Simulation summary

Sr3CdO4 (space group I-43m) | r²SCAN | formation energy from the elements: -2.53 eV per atom
Ba2Sr3BiCuTi5O18 (space group P3) | r²SCAN | formation energy from the elements: -2.98 eV per atom
rhombohedral B₂S₃ (space group R3̄) | optB86b-vdW | formation energy from the elements: -0.36 eV per atom; vs experiment: B2S3 (phase not stated): formation enthalpy = -240.6 kJ/mol (298 K)
hexagonal BePt₅Mg₃ (space group P6̄2m) | r²SCAN | formation energy from the elements: -0.79 eV per atom
tetragonal Ga₂InOs (space group P4̄2₁m) | r2SCAN+rVV10 | formation energy from the elements: -0.20 eV per atom
Bi2Ga4O9 (space group Pbam) | r2SCANh | formation energy from the elements: -1.85 eV per atom
tetragonal Al₈Cr₅ (space group I4/m) | r²SCAN | formation energy from the elements: -0.11 eV per atom; vs experiment: Al8Cr5 (γ2, R3m): formation enthalpy = -197 kJ/mol
trigonal Al₄Ni₅Sb₂ (space group P3̄m1) | r²SCAN | formation energy from the elements: -0.50 eV per atom
rhombohedral NaSbS₂ (space group R3̄) | HSE | formation energy from the elements: -0.72 eV per atom
triclinic MgCu₁₄O₁₆ (space group P1̄) | r2SCAN+U+rVV10 | formation energy from the elements: -0.86 eV per atom
CaTi6VN8 (space group Fm-3m) | r²SCAN | formation energy from the elements: -1.73 eV per atom
tetragonal Ni₄YSb₂ (space group I4/mcm) | r²SCAN | formation energy from the elements: -0.43 eV per atom